## pseudomorphic Co on Mo(110)
rev-vdW-DF2 results
remark: the same calculation in r2SCAN+rVV10 missed its lab check on wetting; a layer relaxed to another structure in this method
energy cost per atom of placing the first monolayer in the second layer, with the substrate's top layer above it: 0.39 eV

## pseudomorphic titanium on tantalum (110)
PBEsol results
remark: the same calculation in r2SCAN+rVV10 missed its lab check on wetting; a layer relaxed to another structure in this method
energy cost per atom of placing the first monolayer in the second layer, with the substrate's top layer above it: 0.36 eV